Cu3NbSe2S2 [Cmm2], -0.5% biaxial strain in the (001) plane
functional: r2SCAN
remark: doubtful
mean electron effective mass: 1.13 m_e

MgCdZn2O4 [Amm2]
functional: PBE
mean electron effective mass: 0.18 m_e

vacancy-ordered double perovskite Cs₂SnI₆, uniaxial strain ε = -0.75% along [111]
functional: TPSS
mean electron effective mass: 0.27 m_e

Cs₂Rb₂Cl₃Br [P4mm]
functional: PBE
mean electron effective mass: 0.36 m_e

ScInBi₂O₆ [R3]
functional: LDA
mean electron effective mass: 0.77 m_e

In₂GaAlO₆ [R3]
functional: PBE
mean electron effective mass: 0.23 m_e

Cd₆HgSeTe₆ [Cm]
functional: PBEsol
remark: doubtful: the gap is so narrow that the bands may be inverted
mean electron effective mass: 0.03 m_e

Al₄As₃Sb [Cm], +4.5% equibiaxial strain in (010), other strain components zero
functional: LDA
mean electron effective mass: 0.08 m_e

HfGeSi4N8 [Pm]
functional: PBEsol
mean electron effective mass: 0.56 m_e

LaScTa₂O₈ [P2], using the YScTa₂O₈ cell parameters
functional: r2SCAN
mean electron effective mass: 2.90 m_e

Y₂GaInN₄ [Cm]
functional: PBE
mean electron effective mass: 0.14 m_e

In₃AlN₄ [P3m1]
functional: LDA
remark: doubtful: the gap is so narrow that the bands may be inverted
mean electron effective mass: 0.05 m_e

CdZn₂SeTe₂ [Cm]
functional: vdW-DF2
mean electron effective mass: 0.06 m_e

Mo2S3Te [Imm2]
functional: PBE+D3(BJ)
mean electron effective mass: 0.63 m_e

GaScAl₂O₆ [R3], +1.6% equibiaxial strain in (112̄0), other strain components zero
functional: PBE
mean electron effective mass: 0.41 m_e

HfZrS₄ [P2/m], biaxially strained by -1% in the (100) plane
functional: PBE
remark: doubtful
mean electron effective mass: 0.50 m_e

Pb₂ZrSnO₆ [R3m], at p = 5 GPa
functional: LDA
mean electron effective mass: 0.33 m_e

K₂BiCPO₇ [P2₁/m], uniaxial strain ε = +3% along [100]
functional: optB88-vdW
remark: doubtful
mean electron effective mass: 1.09 m_e

NaMnO₂ [P2/c], biaxially strained by -1.6% in the (010) plane
functional: PBEsol
remark: doubtful
mean electron effective mass: 1.80 m_e

Sc₂GaAlO₆ [R3], applied [0001]–[11̄00] shear of +2.25%
functional: PBEsol
remark: doubtful
mean electron effective mass: 2.37 m_e

Sc₂Sb₂Se₃Te₃ [Cm], at p = 4.5 GPa
functional: PBE+D3(BJ)
remark: doubtful
mean electron effective mass: 0.74 m_e

Rb₅NaSe₃ [P6̄2m]
functional: r2SCAN+D3(BJ)
mean electron effective mass: 0.31 m_e

Mg₂SnSiO₆ [R3]
functional: PBE
mean electron effective mass: 0.36 m_e

ScAgTi₂O₆ [I4̄2m]
functional: mBJ
remark: doubtful
mean electron effective mass: 1.72 m_e